{"compound": "slab model of the tetragonal ZrO2 (100) surface (P42/nmc, free-standing, 8 cation layers)", "system": "orientation given for a 3.6 × 3.6 × 5.2 Å bulk cell, each surface carrying 3 adsorbed H2O per 37 Å²", "method": "one-shot HSE06 on r2SCAN+rVV10 orbitals and geometries", "remark": "not checked against measurements; some molecules are loosely bound and turn easily; sensitive to the arrangement of H; the k-mesh can miss a band edge", "ionisation potential averaged over the two faces [eV]": 7.26, "electron affinity averaged over both surfaces [eV]": 1.48, "computed bandgap energy (counting any surface states) [eV]": 5.78}
{"compound": "isolated slab of 8 cation layers cleaved from bulk α-Al2O3 (corundum, R-3c) along the (01-12) plane", "system": "ε∥ = +2% (biaxial), both faces clean, (hkl) in the 4.8 × 4.8 × 13.0 Å setting", "method": "r2SCAN+rVV10", "remark": "the same calculation in HSE06 missed its lab check; the k-mesh can miss a band edge", "depth of the bulk valence band maximum below the average of the two surface vacuum levels [eV]": 7.22}
{"compound": "free-standing rutile (P42/mnm) TiO2(101) slab with 2 cation layers", "system": "pristine surface", "method": "HSE06 on r2SCAN+rVV10 geometries", "remark": "not checked against measurements; the k-mesh can miss a band edge", "ionisation potential averaged over the two faces [eV]": 7.98, "electron affinity averaged over both surfaces [eV]": 3.92, "computed bandgap energy (counting any surface states) [eV]": 4.05}
{"compound": "a free-standing (111) film of 5 cation layers cut from cubic P-43m HfO2", "system": "in-plane lattice relaxed, with areas as cut, bare, held to its symmetry", "method": "r2SCAN+rVV10", "remark": "the same calculation in HSE06 missed its lab check; keeps its phase only while its symmetry is held; the k-mesh can miss a band edge", "bulk-referenced IP of the surface with the higher vacuum energy [eV]": 7.91, "ionization energy (IE) from the bulk VBM to the lower of the two faces' vacuum levels [eV]": 7.32}
{"compound": "polar o-phase (Pca21) Hf0.5Zr0.5O2 (010) film with 6 layers of metal ions and vacuum on both sides", "system": "both faces modified, each with 1 × (2 Cl replacing one O) per 27 Å² cell, Hf and Zr occupying alternate planes, polar along c", "method": "r2SCAN+rVV10", "remark": "the same calculation in HSE06 missed its lab check; the k-mesh can miss a band edge", "depth of the bulk valence band maximum below the average of the two surface vacuum levels [eV]": 8.89}